{"formula": "Ag2BaSe4Si", "sg": "I-42m", "case": "(100) slab, 2 Se termination above BaAg2Si, from the bulk band edges", "xc": "r2SCAN+rVV10", "electron affinity (EA) [eV]": 4.12}
{"formula": "CLiNaO3", "sg": "P1", "case": "(010) slab, Na termination above O, from the bulk band edges", "xc": "r²SCAN", "electron affinity (EA) [eV]": -0.44}
{"formula": "CaO2V", "sg": "R-3m", "case": "(10-14) slab, CaO2V termination above CaO2V, from the bulk band edges", "xc": "r2SCAN+U", "electron affinity (EA) [eV]": -0.58}
{"formula": "Al4InSb5", "sg": "Imm2", "case": "(010) slab, AlSb termination above InSb, from the bulk band edges", "xc": "HSE06", "electron affinity (EA) [eV]": 3.43}
{"formula": "B7Mg", "sg": "Imma", "case": "(010) slab, 2 Mg termination above B, from the bulk band edges", "xc": "HSE06", "electron affinity (EA) [eV]": 2.43}
{"formula": "CdMg4S5", "sg": "P3m1", "case": "(10-10) slab, Mg5S5 termination above Mg3Cd2S5, from the bulk band edges", "xc": "r²SCAN", "electron affinity (EA) [eV]": 3.56}
{"formula": "Ag2CdGeSe3Te", "sg": "Cm", "case": "(110) slab, half a plane of Cd termination above Se, from the bulk band edges", "xc": "r2SCAN+rVV10", "electron affinity (EA) [eV]": 5.27}
{"formula": "Rb2In3", "sg": "I4/mmm", "case": "(110) surface, ending in Rb over In, from the bulk band edges", "xc": "HSE06", "electron affinity (EA) [eV]": 1.83}